HSE06 on r2SCAN geometries predicts that an O atom (bonded to 1 In and 2 Ga; 2.92 Å from the defect) at interstitial H (charge -1; as H on metal; nearest metals Ga at 1.7 Å, In at 2.3 Å, Ga at 2.5 Å, Ga at 2.6 Å and Zn at 3.1 Å) in InGaZnO4 (amorphous, quench rate = 270 K/ps) (remark: such values missed their lab check; a learned potential made the glass; usually not the lowest form at this charge) has a quadrupole coupling C_Q of ¹⁷O of 3.54 MHz.